## PdPt4InGe [P4/mmm]
r2SCAN results
magnitude of CQ(Ge): 1.16 MHz
highest pure quadrupole resonance frequency of germanium: 0.194 MHz

## Au2Pd5V [Pbam]
r2SCAN results
magnitude of CQ(Au): 88.6 MHz
highest pure quadrupole resonance frequency of gold: 44.4 MHz

## GeIrLaN [P4/nmm]
r2SCAN results
magnitude of CQ(Ir): 235 MHz
highest pure quadrupole resonance frequency of iridium: 117 MHz
zz component of the Ge electric-field-gradient tensor in its principal axis system: -0.06 ×10²¹ V/m²
magnitude of CQ(Ge): 0.265 MHz
highest pure quadrupole resonance frequency of germanium: 0.044 MHz

## AuGeNaTe3 [P2_1/m]
r2SCAN+rVV10 results
magnitude of CQ(Au): 353 MHz
highest pure quadrupole resonance frequency of gold: 178 MHz

## AuMgZn [Cmcm]
r2SCAN results
magnitude of CQ(Au): 85.7 MHz
highest pure quadrupole resonance frequency of gold: 48.5 MHz

## KAuCO3 [Ibca]
r2SCAN results
magnitude of CQ(Au): 278 MHz
highest pure quadrupole resonance frequency of gold: 143 MHz
zz component of the C electric-field-gradient tensor in its principal axis system: 2.96 ×10²¹ V/m²

## Br6HgRb2Zn2 [P-1]
r2SCAN+rVV10 results
magnitude of CQ(Hg): 66.5 MHz
highest pure quadrupole resonance frequency of mercury: 35.3 MHz

## IrTa [P2_1/m]
r2SCAN results
magnitude of CQ(Ir): 111 MHz
highest pure quadrupole resonance frequency of iridium: 55.8 MHz